1. corundum-type Ti2O3 [R-3c]: PBE (remark: doubtful) electronic DOS in a window of about ±0.4 eV centered on the Fermi energy 0.504 states/eV per atom
2. InAlSb2 [P3m1], (11-20) surface, 8.9 Å film: PBEsol ionization potential 4.9 eV
3. MoSSe, Cl-for-Se substitution (Cl_Se) in a sheet, 25% Cl: LDA (remark: doubtful) vacuum work function 4.2 eV
4. Al3PAs2(100) [I-4m2], 9.9 Å film: LDA mean nearest-neighbor separation 2.382 angstrom, film thickness (nucleus to nucleus) 8.397 angstrom, shortest interatomic distance d_min 2.325 angstrom